We ran rev-vdW-DF2 on HfPt2S2Se4 (#156) (at 1 GPa) and found that its D(E) averaged from about 0.2 eV below to about 0.2 eV above E_F is 0.108 states/eV per atom.
When Mo4AuGeC2 (#187) (uniaxial [11-20] strain of -2.4%, laterally clamped) is calculated with r2SCAN+SOC, the D(E) averaged from about 0.2 eV below to about 0.2 eV above E_F is 0.538 states/eV per atom.
When Zr5TaSi4 (#83) (under biaxial strain of -1.2% in the (001) plane) is calculated with r2SCAN meta-GGA, the D(E) averaged from about 0.2 eV below to about 0.2 eV above E_F is 0.583 states/eV per atom, the E_strain is 5.057 meV/atom and the mean in-plane stress (negative in compression) is -3.834 GPa.
We ran LAK on Ti6In2N (#123) and found that its D(E) averaged from about 0.2 eV below to about 0.2 eV above E_F is 1.093 states/eV per atom.
When MoPtSe2Te2 (#8) is calculated with mBEEF, the D(E) averaged from about 0.2 eV below to about 0.2 eV above E_F is 0.554 states/eV per atom.
We ran DFT-LDA on Ta2MoRe (#225) and found that its D(E) averaged from about 0.2 eV below to about 0.2 eV above E_F is 0.485 states/eV per atom and its mean Fermi speed is 7.002 10⁵ m/s.
We ran LDA+SOC on Hf3RhCo2Al3 (P-62m) and found that its D(E) averaged from about 0.2 eV below to about 0.2 eV above E_F is 0.621 states/eV per atom.
We ran rev-vdW-DF2 on HfTa3Si2Ge2 (#6) and found that its D(E) averaged from about 0.2 eV below to about 0.2 eV above E_F is 0.551 states/eV per atom.
We ran GGA-PBEsol on Au3Cd (#139) and found that its D(E) averaged from about 0.2 eV below to about 0.2 eV above E_F is 0.290 states/eV per atom and its mean Fermi speed is 12.88 10⁵ m/s.
We ran AM05 on Y6FeBi2 (#189) and found that its D(E) averaged from about 0.2 eV below to about 0.2 eV above E_F is 1.019 states/eV per atom, its degree of spin polarisation around E_F is 17.96 % and its largest local magnetic moment (spin contribution) is 1.407 μB.
When RhMn (Pm-3m) is calculated with GGA-PBEsol, the D(E) averaged from about 0.2 eV below to about 0.2 eV above E_F is 0.758 states/eV per atom, the mean Fermi speed is 4.187 10⁵ m/s, the degree of spin polarisation around E_F is 76.06 %, the isotropic shear modulus μ (Hill approximation) is 94.89 GPa, the polycrystalline Young's modulus (Hill) is 246.8 GPa and the second-order elastic constant C11 is 290.4 GPa.
When BaSr4Ca4 (I4/mmm) is calculated with PBEsol+D3, the D(E) averaged from about 0.2 eV below to about 0.2 eV above E_F is 1.239 states/eV per atom.
When TiIrCuAl5 (P3m1) (+2% biaxial strain in the (0001) plane) is calculated with GGA-PBEsol, the D(E) averaged from about 0.2 eV below to about 0.2 eV above E_F is 0.547 states/eV per atom, the E_strain is 7.536 meV/atom and the mean in-plane stress (negative in compression) is 3.833 GPa.
When Pt4Zr4CN (#12) (cell parameters taken from Hf4Zr4CN) is calculated with GGA-PBEsol, the D(E) averaged from about 0.2 eV below to about 0.2 eV above E_F is 0.829 states/eV per atom.
When SrPdSn3 (#107) is calculated with HSE06 hybrid DFT, the D(E) averaged from about 0.2 eV below to about 0.2 eV above E_F is 0.268 states/eV per atom, the isotropic shear modulus μ (Hill approximation) is 23.00 GPa, the polycrystalline Young's modulus (Hill) is 61.52 GPa, the second-order elastic constant C11 is 89.61 GPa, the second-order elastic constant C12 is 44.30 GPa and the second-order elastic constant C13 is 53.48 GPa.
When TiPd2 (#139) (at 20 GPa) is calculated with HSE06 hybrid DFT, the D(E) averaged from about 0.2 eV below to about 0.2 eV above E_F is 0.391 states/eV per atom and the mean Fermi speed is 5.468 10⁵ m/s.
We ran GGA-PBEsol on Ca3Ag4In2 (#12) (-2.4% axial strain in the [100] direction) and found that its D(E) averaged from about 0.2 eV below to about 0.2 eV above E_F is 0.549 states/eV per atom, its E_strain is 1.627 meV/atom and its longitudinal stress in uniaxial tension (+) or compression (−) is -0.962 GPa.
We ran v2-sregTM on ordered FeSi0.5Ge0.5 (#4) and found that its D(E) averaged from about 0.2 eV below to about 0.2 eV above E_F is 0.723 states/eV per atom, its degree of spin polarisation around E_F is -72.36 % and its largest local magnetic moment (spin contribution) is 1.145 μB.
We ran GGA-PBEsol on LaRu3Ni2 (#191) and found that its D(E) averaged from about 0.2 eV below to about 0.2 eV above E_F is 1.125 states/eV per atom, its isotropic shear modulus μ (Hill approximation) is 57.42 GPa, its polycrystalline Young's modulus (Hill) is 157.0 GPa, its second-order elastic constant C11 is 262.0 GPa, its second-order elastic constant C12 is 190.0 GPa and its second-order elastic constant C13 is 137.3 GPa.
We ran HSE06 hybrid DFT on ordered Zr0.5Ti0.5SeTe (#164) and found that its D(E) averaged from about 0.2 eV below to about 0.2 eV above E_F is 0.296 states/eV per atom.
We ran r2SCAN-L on Cs2NaSmCl6 (#225) (at 4 GPa) and found that its D(E) averaged from about 0.2 eV below to about 0.2 eV above E_F is 0.850 states/eV per atom, its degree of spin polarisation around E_F is 100 % and its largest local magnetic moment (spin contribution) is 4.997 μB.
We ran GGA-PBEsol on NiAs-type BeTe (P63/mmc) and found that its D(E) averaged from about 0.2 eV below to about 0.2 eV above E_F is 0.162 states/eV per atom and its mean Fermi speed is 5.847 10⁵ m/s.
We ran HSE12s on Zr4NiSi4 (#12) and found that its D(E) averaged from about 0.2 eV below to about 0.2 eV above E_F is 0.442 states/eV per atom.
We ran GGA-PBEsol on Cd4SnTe5 (R-3m) and found that its D(E) averaged from about 0.2 eV below to about 0.2 eV above E_F is 0.186 states/eV per atom.
We ran GGA-PBEsol on V3Fe2Pt (P3m1) (on the lattice of Mn3Fe2Pt) and found that its D(E) averaged from about 0.2 eV below to about 0.2 eV above E_F is 1.339 states/eV per atom.
We ran DFT-LDA on Mg2CdTe3 (#139) and found that its D(E) averaged from about 0.2 eV below to about 0.2 eV above E_F is 0.269 states/eV per atom.
When MgTi3Co4 (#166) is calculated with GGA-PBEsol, the D(E) averaged from about 0.2 eV below to about 0.2 eV above E_F is 0.663 states/eV per atom, the degree of spin polarisation around E_F is 34.76 % and the largest local magnetic moment (spin contribution) is 0.632 μB.
When ScCr4C4 (#87) (at 6 GPa) is calculated with MS2, the D(E) averaged from about 0.2 eV below to about 0.2 eV above E_F is 0.737 states/eV per atom.
We ran DFT-LDA on Co3BSn (#221) (+2.25% [001]/[110] shear strain) and found that its D(E) averaged from about 0.2 eV below to about 0.2 eV above E_F is 0.637 states/eV per atom, its E_strain is 1.262 meV/atom and its σ_shear is 1.629 GPa.
We ran r2SCAN+D3(BJ) on GeSeTe (Immm) and found that its D(E) averaged from about 0.2 eV below to about 0.2 eV above E_F is 0.210 states/eV per atom.
When SrCaIrPtSn4 (#38) (under biaxial strain of -0.5% in the (001) plane) is calculated with GGA-PBEsol, the D(E) averaged from about 0.2 eV below to about 0.2 eV above E_F is 0.387 states/eV per atom, the E_strain is 0.597 meV/atom and the mean in-plane stress (negative in compression) is -0.880 GPa.
When WIr4 (#87) (cell parameters taken from WAu4) is calculated with r2SCAN+rVV10, the D(E) averaged from about 0.2 eV below to about 0.2 eV above E_F is 0.958 states/eV per atom.